crystal	space group	case	method	remark	mean electron mass [m_e]	experiment
YSc2AlN4	I-4m2	+0.75% biaxial strain in the (001) plane	PBEsol	doubtful: the gap is so narrow that the bands may be inverted	0.21	-
SnSr2GeF8	P4mm	-	r2SCAN+SOC	doubtful: the result may have an error that comes from the set-up or the analysis	0.74	-
2H-WSe2	-	biaxial ε∥ = +1%, (0001) plane	GFN1-xTB (tight binding)	-	0.63	-
GeO2	P213	-	LDA	-	0.45	-
GePb2O6	C222	-	PBE	-	0.34	-
NaSbSeTe	-	2D sheet, -1.2% uniaxial strain along the shortest lattice vector	PBEsol	-	0.10	-
BiLaSe2Cl2	P4mm	-	PW91	-	0.19	-
tetragonal BaO2	I4/mmm	uniaxial strain ε = +3% along [110]	PBE	-	0.60	-
Sn3ZnSeTe3	R3m	-	PBE	-	0.62	-
tungsten sulfide WS2	P63/mmc	biaxially strained by +3.6% in the (0001) plane, cell otherwise fixed	PBE+D3(BJ)	-	0.41	-
cadmium tin oxide CdSnO3	R32	-	PBEsol	-	0.15	-
La2Ti2O7	Cmc21	+1.2% shear strain between [010] and [100]	LDA	-	1.46	-
tungsten molybdenum sulfide WMo3S8	Pmm2	biaxial ε∥ = -2.4%, (010) plane	optB88-vdW	doubtful	0.70	-
aluminum indium gallium arsenide AlIn2GaAs4	P-42m	uniaxial strain ε = -0.8% along [001]	PBEsol	doubtful: the gap is so narrow that the bands may be inverted	0.02	-
GeSi2	P-3m1	-	r²SCAN	-	0.27	-
β-SnS	-	uniaxial strain ε = +1.2% along [001]	mBJ	-	0.23	unstrained SnS (Pnma): electron mass 0.45 m_e (density-of-states, approximate)